We ran PBE on a (010) slab of Al5InN6 in C2/m, no. 12 (8.9 Å thick film) and found that its CBM depth below vacuum is 4.26 eV.